| Compound | Symmetry | Case | Functional | Remark | Result |
|---|---|---|---|---|---|
| Co₆Ru | R3̄ | - | GAM | - | magnetic moment per atom 1.8 μB/atom |
| CuRhTi₆ | I4/mmm | (100) slab, 4.3 Å thick | HISS | doubtful: it includes the strain energy of another functional's geometry | surface energy γ 1.9 J/m^2 |
| Zn₄CuHf₅ | P4/mmm | neutral vacancy on the Hf sublattice (VHf) (site 1 of 3), 40-atom host supercell, chemical potentials taken from the elemental phases | PET-OMat-S (machine-learned potential) | - | energy of formation 1.5 eV |
| Fe5Ir4 | I4/mmm | (100) surface, 7.8 Å film | PBEsol+DMFT | - | largest long-lived d-shell local moment in the paramagnetic state 2.728 μ_B; max. instantaneous d moment 2.899 μ_B |